First-principles data

Within r²SCAN on r²SCAN+rVV10 geometries, intact adsorbed WCl6 on non-crystalline HfO2 carrying 6.7 OH per nm² of surface (at a coverage of 0.84/nm²) (remark: one small patch, and a learned potential made the glass; at best metastable, as a reacted form is lower; a bond of the surface opens) is found to have a ΔE_vac (adsorbate-covered minus adsorbate-free surface) of 1.59 eV.

Within r²SCAN on r²SCAN+rVV10 geometries, intact adsorbed Ta(NMe2)5 on bare α-Al2O3(0001) (coverage 0.73 per nm²) (remark: partly dissociated, with a bond stretched by over 18%; at best metastable, as a reacted form is lower) is found to have a ΔE_vac (adsorbate-covered minus adsorbate-free surface) of -1.19 eV.

Within r²SCAN on r²SCAN+rVV10 geometries, reacted trifluoroacetylacetone (enol) (turned into C6H8F3O2 (with CH3 from the slab, on Si)) on α-cristobalite SiO2(101) with 2.4 OSiMe3 and 2.4 OH per nm² (coverage 0.61 per nm²) (remark: one of several forms of this termination; other products may be lower) is found to have a ΔE_vac (adsorbate-covered minus adsorbate-free surface) of 0.30 eV.